D019 Co$_{3}$W (#194), (0001) biaxial strain, ε$_{∥}$ = -3%, ε$_{⊥}$ = 0 | EAM (force field) (remark: without LO-TO splitting) | highest Γ-point phonon frequency: 334 1/cm
Bi$_{2}$Ca$_{2}$Sr$_{2}$S (#139) | LDA (remark: without LO-TO splitting) | highest Γ-point phonon frequency: 413 1/cm
Rh$_{2}$Ni (#71) | MACE-MPA-0 (machine-learned potential) (remark: without LO-TO splitting) | highest Γ-point phonon frequency: 189 1/cm
PbGe2Si5 (I-42m) | AM05 (remark: without LO-TO splitting) | highest Γ-point phonon frequency: 478 1/cm
Si$_{3}$Ge$_{2}$Sn (#119) | PET-OMat-S (machine-learned potential) (remark: without LO-TO splitting) | highest Γ-point phonon frequency: 444 1/cm
Ir$_{3}$Ru$_{2}$NiSc$_{6}$ (#12), uniaxial strain ε = +2% along [010] | CHGNet 0.3.0 (machine-learned potential) (remark: without LO-TO splitting) | highest Γ-point phonon frequency: 185 1/cm
La$_{2}$Se$_{3}$ (#167) | PBEsol (remark: without LO-TO splitting) | highest Γ-point phonon frequency: 176 1/cm
MgIn$_{2}$ (#140) | r2SCAN (remark: without LO-TO splitting) | highest Γ-point phonon frequency: 318 1/cm